{"compound": "CuLu2O4", "space_group": "I4/mmm", "method": "HSE06", "HSE06 maximum zone-center phonon frequency without the non-analytical term correction [cm⁻¹]": 642, "HSE06 differential Raman cross section per unit volume of the most intense peak above 50 cm⁻¹ [10⁻⁹ per cm and steradian]": 20.6, "total Raman dS/dΩ (HSE06, non-LO modes with ω > 50 cm⁻¹) [10⁻⁹ per cm and steradian]": 51.3, "strongest-peak-to-total Raman area ratio A_peak/A_total (HSE06) [%]": 40}
{"compound": "AlCuHg2Te4", "space_group": "Pmn21", "method": "strained cells' levels (r2SCAN, without spin-orbit coupling)", "conduction-band deformation potential [eV]": 6.2}
{"compound": "BaLa4O15Ti4", "space_group": "P3c1", "method": "r²SCAN", "density [g/cm^3]": 6.14, "E_compound − E_competing phases [meV per atom]": 11, "cohesive energy [eV atom⁻¹]": 6.89}
{"compound": "S6Sb3Y", "space_group": "P21/m", "method": "HSE06, on the structure from r2SCAN+rVV10", "high-frequency dielectric constant (HSE06)": 10.59}
{"compound": "CoFe8O16Zn3", "space_group": "P-4m2", "method": "r2SCAN, Reuss's bound at 300 K", "Reuss bulk modulus KR at 300 K (r2SCAN) [GPa]": 176.4}
{"compound": "HfScSn", "space_group": "P4/nmm", "method": "r²SCAN", "net magnetic moment μ [μ_B/atom]": 0.00}
{"compound": "Mn6Co6Ga3Ge", "space_group": "R3m", "method": "phonons alone in PBEsol, with the spins held in order, at 300 K", "resistivity due to electron-phonon scattering at 300 K [micro-ohm cm]": 48.24}
{"compound": "Al3BN4", "space_group": "Pmn21", "method": "r²SCAN", "ΔEf [eV atom⁻¹]": -1.40}
{"compound": "AsCuO4Pb", "space_group": "P-1", "method": "HSE06+D3", "computed Eg (direct) [eV]": 3.55, "density [g/cm^3]": 6.58, "E_compound − E_competing phases [meV per atom]": 19}
{"compound": "perovskite PbRuO3", "space_group": "Pnma", "system": "(001) surface", "method": "r²SCAN", "E_vac − EF [eV]": 4.69}
{"compound": "magnesium metavanadate (MgV2O6)", "space_group": "C2/c", "method": "r2SCAN+U", "static k value": 8.3}
{"compound": "CdZn4O5", "space_group": "I-4m2", "method": "an optimally tuned hybrid (PBE-based)", "tuned SR EXX fraction [%]": 24.4, "WF spread Ω for the orbital used to tune the hybrid [Å²]": 1.05}
{"compound": "Al3C3Lu", "space_group": "P63/mmc", "method": "r2SCAN+rVV10", "modulus of rigidity (G) [GPa]": 154, "tensile modulus [GPa]": 357}
{"compound": "La2Pd5Ga3", "space_group": "P-4m2", "method": "r²SCAN", "width of the spectral range with hyperbolic behavior [eV]": 0.00, "chroma √(a*² + b*²)": 6, "color coordinate L*": 75, "CIE a*": 6, "b* value": 0.0, "minimum ħω_p over polarizations [eV]": 2.83}
{"compound": "Mg3ZnS4", "space_group": "P-43m", "method": "HSE06", "phonon thermal conductivity along a at 300 K from the BTE with HSE06 force constants [W/mK]": 17.81, "lattice thermal conductivity along the b axis at 300 K from the Boltzmann transport equation with HSE06 [W/mK]": 17.81, "HSE06 κph(300 K) along the crystallographic c axis from the Peierls–Boltzmann equation [W/mK]": 17.81, "phonon mean free path at 50% cumulative lattice thermal conductivity at 300 K (BTE, HSE06) [nm]": 73.2, "direction-averaged LTC in the isotopically pure limit at 300 K (phonon BTE at the HSE06 level) [W/mK]": 18.76, "HSE06-BTE ratio of four-phonon to total scattering for heat-conducting modes at T = 300 K [%]": 8.9}
{"compound": "BeMgSe2", "space_group": "I-42d", "system": "temperature: 300, mass of: Be, mass: 70.0", "method": "Boltzmann equation in the hybrid HSE06, with Be's mass set to 70", "coherence fraction κC/κL at 300 K (HSE06 phonon BTE, one element's mass changed) [%]": 1.27, "Γ_4ph/Γ_total of heat-carrying modes (300 K, BTE, HSE06, modified mass for one element) [%]": 7.4, "κL-weighted median phonon MFP at 300 K (HSE06 BTE, one element's atomic mass modified) [nm]": 102.9, "a-axis phonon thermal conductivity κph at T = 300 K from HSE06 Boltzmann transport with one element's mass artificially changed [W/mK]": 14.59, "HSE06 phonon thermal conductivity in the b direction at 300 K from Boltzmann transport theory with one element's mass artificially altered [W/mK]": 14.59, "κ_lat,c (300 K, BTE, HSE06, mass substitution on one element) [W/mK]": 13.94}
{"compound": "LaS4Sc2", "space_group": "Cmcm", "method": "r²SCAN", "r2SCAN resistivity of a square wire of width 8 nm at 300 K, including any spin-orbit correction [micro-ohm cm]": 57.7, "τ_Drude (300 K, r2SCAN, SOC-corrected where applicable) [fs]": 11.0, "ρph(77 K) from Ziman's formula (r2SCAN, with any SOC correction) [micro-ohm cm]": 10.77, "r2SCAN plasma energy including any spin-orbit correction [eV]": 2.33, "relative increase in electron-phonon resistivity with temperature at 300 K in r²SCAN (spin-orbit correction included, if any) [% per K]": 0.376, "electrical resistivity anisotropy ratio (max/min)": 3.93}
{"compound": "OSc2Sn2Sr2", "space_group": "I4/mmm", "method": "r2SCAN+rVV10", "ΔEf [eV atom⁻¹]": -1.57}
{"compound": "triclinic Al11Mn4", "method": "r²SCAN", "net magnetic moment μ [μ_B/atom]": 0.14}
{"compound": "zinc orthovanadate (Zn3V2O8)", "space_group": "C2/m", "method": "r2SCAN+U", "bulk modulus B [GPa]": 141, "experimental value": "Zn3V2O8 (kagome staircase): bulk modulus 120 GPa (powder, 298 K, XRD compression)"}
{"compound": "In2Si2O7", "space_group": "C2/m", "method": "r²SCAN", "r2SCAN-BTE κl ∥ a at 300 K [W/mK]": 9.18, "κL along b at 300 K (r2SCAN, phonon BTE) [W/mK]": 7.82, "lattice contribution to the c-axis thermal conductivity at 300 K from Boltzmann transport theory at the r2SCAN level [W/mK]": 10.64, "κ-weighted median phonon MFP (r2SCAN, BTE, 300 K) [nm]": 53.3, "direction-averaged phonon thermal conductivity of the isotopically pure crystal at 300 K from the Boltzmann transport equation with r2SCAN [W/mK]": 9.30, "Γ_4ph/Γ_total of heat-carrying phonons at 300 K (r2SCAN, BTE) [%]": 12.0}
{"compound": "(1 0 0)-oriented olivine cadmium orthogermanate surface", "method": "r2SCAN+rVV10", "specific surface energy [J/m²]": 1.00}
{"compound": "Gd4Co3Ga16", "space_group": "P4/mmm", "method": "r²SCAN", "density [g/cm^3]": 8.02, "E_compound − E_competing phases [meV per atom]": -12, "cohesive energy [eV atom⁻¹]": 3.79, "Fermi-level density of states [per eV per atom]": 0.18}
{"compound": "Sr4Cu2O7", "space_group": "P21/c", "method": "Boltzmann equation in r2SCAN", "relative coherence contribution to the lattice thermal conductivity at 300 K (BTE, r2SCAN) [%]": 9.85, "ratio of maximum to minimum directional lattice thermal conductivity at 300 K from the Boltzmann transport equation with the r2SCAN functional": 1.32, "κ_lat along the lowest-conductivity axis (T = 300 K, BTE, r²SCAN) [W/mK]": 3.51, "mode-averaged phonon linewidth normalized by frequency at 300 K with the r2SCAN meta-GGA [%]": 2.8, "r2SCAN BTE lattice thermal conductivity at 300 K, averaged over x, y and z [W/mK]": 3.97}